| compound | symmetry | case | theory | remark | result | experimental value |
|---|---|---|---|---|---|---|
| GeSi$_{3}$ | R3m, No. 160 | ε$_{biax}$ = -1.5% in the (0001) plane | GGA-PBE | - | average volume per atom 20.8 Å3/atom | - |
| InTlMg$_{10}$ | C2, No. 5 | ε$_{biax}$ = -2.4% in the (001) plane | PET-MAD-S 1.6 (machine-learned potential) | - | average volume per atom 22.1 Å3/atom | - |
| GeSb$_{2}$Se$_{4}$ | R-3m, No. 166 | - | DFT-LDA | doubtful: it includes the strain energy of another functional's geometry | heat of formation -0.02 eV/atom | - |
| layered hexagonal AlN | P63/mmc | +1.5% biaxial strain in the (10-10) plane, other dimensions held | GGA-PBE | - | frequency of the lowest Γ-point optical mode (negative values denote imaginary frequencies) 95.56 1/cm; ε$_{∞}$ (isotropic average) 4.757; polarization-averaged long-wavelength refractive index 2.181 | unstrained AlN (P63mc): electronic permittivity = 4.6, refractive index = 2.1 (infrared) |